HSE06 ΔSCF on r2SCAN+rVV10 geometries run on bare β-Ga2O3(010), surface Ga atom (bonded to 3 O, and to Cl of the adsorbate; 0.1 Å below the adsorbate-free surface's top heavy atom; Ga-O 1.76 to 1.87 Å, Ga-adsorbate Cl 2.36 Å) beside reacted SiMe3Cl (split into C3H9Si (on O) and Cl (on Ga)), coverage 0.73 per nm² (remark: its lab check passed, but had no case like this; the surface is metastable, as it has a lower form; other products may be lower) finished: core-level Ga 2p3/2 binding-energy shift (relative to the substrate's own line) = 0.09 eV
rev-vdW-DF2//r2SCAN+rVV10 run on clean GaAs(110) surface, reaction GaCl3(g) → GaCl2* + Cl* (dissociative adsorption; GaCl2 goes to the As atom and Cl to the Ga atom) at two bonded surface atoms (bare Ga and bare As), surface supercell of 1.35 nm² (remark: r2SCAN+rVV10 missed its lab check on barriers) finished: activation barrier (from the adsorbed state) = 0.73 eV, transition-state energy (relative to the separated reactants) = -1.27 eV, reverse barrier = 0.29 eV
r2SCAN+rVV10//rev-vdW-DF2 run on reaction SiH3N(CH3)2* → N(CH3)2* + SiH3* on Si-terminated MnP-type RhSi(011) (axes b < a < c) precovered with 3.8 PF3 per nm², A = 1.58 nm² (remark: the same calculation in rev-vdW-DF2 missed its lab check on clean surfaces' barriers; the barrier may be far too high, as the path may not begin at the reactant's lowest pose; only an estimate, as no saddle converged) finished: energy of the transition state relative to the gas-phase reactant = -0.76 eV, energy of the transition state less that on the clean surface, both relative to the gas = 0.45 eV
r2SCAN+rVV10 run on vacancy-compensated Na-doped zinc-blende ZnO (8.33% of cation sites substituted, 4.17% of O sites vacant), zero external stress, random alloy modelled by one Zn44Na4O46 SQS finished: mean Bader charge of Zn = 1.27 e, mean Bader charge of Na = 0.86 e, mean Bader charge of O = -1.29 e